DFT results

* Y2Sc3SiTe5 in C2/m: r2SCAN formation energy from the elements -1.4 eV atom⁻¹